[PBEsol on r2SCAN geometries] TiSi2 (space group Fddd), Li migration by the interstitial mechanism, axes a < b < c (remark: not checked against measurements): activation energy for migration in the [110] direction = 0.50 eV, activation energy for migration in three dimensions = 0.67 eV, solution energy at the highest saddle point, relative to bulk Li = 2.97 eV